Simulation summary

## purple plague [Fm3̄m, No. 225], Ru in solid solution, rich limits from the elemental reference phases or the onset of spontaneous vacancy formation, neglecting secondary compound phases
PBEsol on r2SCAN geometries results
remark: the same calculation in r2SCAN missed its lab check; this route is in doubt
equilibrium activation energy for diffusion by the Al vacancy mechanism, relative to its most stable site (Au-rich limit): 3.13 eV
equilibrium activation energy for diffusion by the Al vacancy mechanism, relative to its most stable site (Al-rich limit): 5.84 eV